Simulation summary

compound  space group  system  experiment  functional  remark  result
GeBi<sub>2</sub>Te<sub>4</sub>  No. 166  -  density 7.512 g/cm³ (trigonal, calculated from X-ray cell), a = 4.323 Å (trigonal)  rev-vdW-DF2  -  theoretical density 7.312 g/cc; mean nearest-neighbour distance 3.050 Å; length of lattice vector a 4.365 Å; c-axis length 41.33 Å; average distance from the Ge site to its 6 nearest neighbors 3.016 Å
spinel cadmium thioaluminate  -  -  -  r2SCAN  doubtful: it includes the strain energy of another functional's geometry  heat of formation -1.16 eV/atom
Hg<sub>3</sub>Zn<sub>3</sub>BeS<sub>7</sub>  No. 160  -  -  PET-OMat-S (machine-learned potential)  -  stiffness matrix element C44 23.37 GPa
RuCo2Si6  P-3m1  +3% uniaxial strain along [0001]  -  PBEsol  -  N(E) within ~0.2 eV of E<sub>F</sub> 0.328 states/eV per atom; strain energy E<sub>s</sub> 5.390 meV atom⁻¹; uniaxial stress (tension positive) 3.495 GPa
KGaSnO4  P63  -  -  WC  doubtful: it includes the strain energy of another functional's geometry  heat of formation -1.67 eV/atom
NbN  P63mc  -  NbN (fcc, Fm-3m): density 8.4 g/cm³ (298 K)  r2SCAN  -  theoretical density 6.767 g/cc; mean nearest-neighbour distance 1.973 Å; length of lattice vector a 3.175 Å; c-axis length 6.012 Å; shortest interatomic distance involving Nb 1.973 Å
SnCaGe<sub>2</sub>  No. 123  -  -  PBEsol  doubtful  ⟨v<sub>F</sub>⟩ 6.598 10⁵ m/s
ordered Cd<sub>0.5</sub>Zn<sub>0.5</sub>Se  No. 122  -  -  LDA  -  G<sub>VRH</sub> 21.19 GPa; Hill-averaged Young's modulus 57.12 GPa; stiffness matrix element C11 81.39 GPa; stiffness matrix element C12 54.72 GPa; stiffness matrix element C13 53.44 GPa
strontium disilicide  No. 62  -  -  PET-MAD-S 1.6 (machine-learned potential)  without LO-TO splitting  highest optical phonon frequency at Γ 513 cm-1
Ga<sub>4</sub>Na  No. 139  -3.6% biaxial strain parallel to (001), zero out-of-plane strain  -  PBEsol  -  min. optical phonon freq. at Γ (imag. as negative) 66.92 cm-1
ZrTi7Si8  Amm2  -  -  PET-OMAD-S (machine-learned potential)  -  heat of formation -0.61 eV/atom
MoW<sub>2</sub>O<sub>9</sub>  No. 65  (001) plane strained biaxially by -3%  -  PET-OMat-S (machine-learned potential)  -  strain energy E<sub>s</sub> 39.60 meV atom⁻¹; direction-averaged in-plane stress σ<sub>ip</sub> (positive for tension) -14.43 GPa